{"formula": "CsTlO2", "sg": "C2/m", "xc": "HSE06 hybrid DFT", "shear modulus (VRH average) [GPa]": 16.26, "polycrystalline Young's modulus (Hill) [GPa]": 45.79, "νH": 0.408, "longitudinal wave velocity of the polycrystalline aggregate [km/s]": 3.511, "shear sound speed (polycrystalline) [km/s]": 1.387, "Debye temperature derived from elastic moduli [K]": 178.1}
{"formula": "Cs3K2AuAs2", "sg": "R-3m", "case": "(11-20) slab, 14.9 Å slab", "xc": "N12", "ionization potential [eV]": 1.86}
{"formula": "Zr5Zn", "sg": "P4/mmm", "case": "(110) slab, 4.5 Å slab", "xc": "r²SCAN+rVV10+SOC", "remark": "doubtful: it includes the strain energy of another functional's geometry", "E_surf [J m⁻²]": 1.69}
{"formula": "CdGeO3 perovskite", "case": "(100) slab, 10.6 Å slab", "xc": "GGA-PBEsol", "ionization potential [eV]": 6.15}
{"formula": "MnPt7Si2", "sg": "I4/mmm", "case": "(100) slab, 7.9 Å slab", "xc": "PET-OMat-S (machine-learned potential)", "remark": "not the ground state", "E_surf [J m⁻²]": 1.73}
{"formula": "ordered Hf0.5Zr0.5SeTe", "sg": "P-3m1", "case": "bismuth atom occupying a selenium lattice site (Bi_Se) (next to 3 Hf), 1 of 16 replaced", "xc": "HSE06+D3(BJ)", "DOS within ~0.4 eV of EF [states/eV per atom]": 0.139}
{"formula": "CaNiSb2", "sg": "P4/nmm", "xc": "r²SCAN+rVV10", "remark": "doubtful", "DOS within ~0.2 eV of EF [states/eV per atom]": 0.484}
{"formula": "Ca3La4", "sg": "I4/mmm", "case": "(101) surface, 7.4 Å film", "xc": "r2SCAN meta-GGA", "remark": "doubtful", "DOS within ~0.2 eV of EF [states/eV per atom]": 1.513}
{"formula": "HfRh6Sb", "sg": "P4/mmm", "case": "neutral C interstitial, 32-atom cell", "xc": "r2SCAN meta-GGA", "DOS within ~0.4 eV of EF [states/eV per atom]": 0.635}
{"formula": "ordered Zr0.5Ti0.5N", "sg": "P4mm", "case": "phosphorus atom occupying a nitrogen lattice site (P_N) (site 3 of 6), 1 of 24 replaced", "xc": "PET-OMat-S (machine-learned potential)", "substitutional energy [eV]": 3.98}
{"formula": "VPd3", "sg": "Pm-3m", "case": "cadmium atom occupying a palladium lattice site (Cd_Pd), 1 of 24 replaced", "xc": "r2SCAN meta-GGA", "remark": "not the ground state; doubtful", "DOS within ~0.4 eV of EF [states/eV per atom]": 0.774, "spin polarisation in the vicinity of the Fermi level [%]": 59.76, "M_tot per cell [μB]": 13.93}
{"formula": "TiNb2Ga2", "sg": "P4/mbm", "xc": "HSE06 hybrid DFT", "theoretical band gap Eg [eV]": 0.00}
{"formula": "NbVB", "sg": "I4/mmm", "case": "(001) slab, 19.5 Å slab", "xc": "MGGAC", "E_vac − EF [eV]": 3.67}
{"formula": "orthorhombic perovskite YGaO3", "case": "(100) slab, 11.1 Å slab", "xc": "DFT-LDA", "ionization potential [eV]": 6.63}
{"formula": "LiNi2Si", "case": "(110)-oriented film, ~10 Å thick, outermost Li replaced by Cd", "xc": "HSE06 hybrid DFT", "theoretical band gap Eg [eV]": 0.00}
{"formula": "K2RuCl4Br2", "sg": "I4/mmm", "case": "(101) slab, 11.4 Å slab", "xc": "r2SCAN meta-GGA", "ionization potential [eV]": 5.84}
{"formula": "Ag7Cu2", "sg": "C2/m", "case": "neutral Ag vacancy (site 4 of 4), 27-atom cell, Cu-rich", "xc": "DFT-LDA", "remark": "doubtful: it includes the strain energy of another functional's geometry", "E_f [eV]": 1.50}
{"formula": "Sc2SbSe", "sg": "R-3m", "xc": "MACE-MPA-0 (machine-learned potential)", "shear modulus (VRH average) [GPa]": 41.48, "polycrystalline Young's modulus (Hill) [GPa]": 102.5, "second-order elastic constant C11 [GPa]": 111.2, "second-order elastic constant C12 [GPa]": 32.57, "second-order elastic constant C13 [GPa]": 47.28, "second-order elastic constant C33 [GPa]": 104.8}
{"formula": "ordered Zn0.375Hg0.625Se0.5Te0.5", "sg": "P1", "xc": "GGA-PBEsol", "E_f [eV/atom]": -0.29}
{"formula": "MgLa2", "sg": "Cmcm", "case": "(001) slab, 14.3 Å slab", "xc": "SCAN+rVV10", "remark": "doubtful: the cells may differ in a second way, such as a distortion that only some of them made, so their differences needn't come from the stated change", "E_vac − EF [eV]": 3.18}
{"formula": "Cu4Ge", "sg": "P4/nbm", "xc": "r2SCAN meta-GGA", "unit cell dimension a [angstrom]": 4.962, "length of lattice vector c [angstrom]": 5.425, "calculated density [g/cm³]": 8.125, "mean nearest-neighbor separation [angstrom]": 2.407, "average distance d_avg from Ge to the 8 nearest atoms [angstrom]": 2.472}
{"formula": "Ba2SnPb3Te6", "sg": "Cm", "xc": "r2SCAN meta-GGA", "average distance d_avg from Pb to the 6 nearest atoms [angstrom]": 3.299, "average distance d_avg from Sn to the 6 nearest atoms [angstrom]": 3.251}
{"formula": "Sb4SiS8", "sg": "F-43m", "xc": "GGA-PBEsol", "E_f [eV/atom]": -0.35}
{"formula": "Heusler NbRu2Al", "case": "gallium atom occupying an aluminum lattice site (Ga_Al), 1 of 8 replaced", "xc": "r²SCAN+SOC", "DOS within ~0.4 eV of EF [states/eV per atom]": 0.070}
{"formula": "Ta3WRu2", "sg": "P4/mmm", "case": "(101) surface, 6.0 Å film", "xc": "r2SCAN meta-GGA", "E_vac − EF [eV]": 4.26}
{"formula": "BiRuF6", "sg": "R-3", "case": "tin atom occupying a ruthenium lattice site (Sn_Ru), 1 of 4 replaced", "xc": "N12", "remark": "doubtful: it includes the strain energy of another functional's geometry", "substitutional energy [eV]": -3.14}
{"formula": "ordered Zr1.5Ti0.5MoN3", "sg": "C2/m", "xc": "HSE03", "theoretical band gap Eg [eV]": 0.00}
{"formula": "La3GeS2", "sg": "P-3m1", "case": "(11-20) surface, 4.2 Å film", "xc": "HSE06 hybrid DFT", "theoretical band gap Eg [eV]": 0.00}
{"formula": "BaMgBiH", "sg": "P3m1", "case": "(11-20) slab, 7.2 Å slab", "xc": "MS-PBEl", "remark": "doubtful: it includes the strain energy of another functional's geometry", "E_surf [J m⁻²]": 0.52}
{"formula": "Ag2BiInS4", "sg": "Pmn21", "case": "chlorine atom occupying a sulfur lattice site (Cl_S) (site 2 of 3), Cl doping level: 6.25%", "xc": "r2SCAN meta-GGA", "theoretical widest band gap in the vicinity of the Fermi level [eV]": 0.652, "theoretical ε(lowest unoccupied) − ε(highest occupied) [eV]": 0.000}
{"formula": "ordered In0.4Ga0.2Al0.4N", "sg": "I-4m2", "case": "neutral aluminum-site vacancy (V_Al), pure-element reservoirs, 50-atom supercell", "xc": "r²SCAN+D4", "E_f [eV]": 9.32}
{"formula": "LaAuGa6", "sg": "P4/mmm", "xc": "HSE06 hybrid DFT", "DOS within ~0.4 eV of EF [states/eV per atom]": 0.203}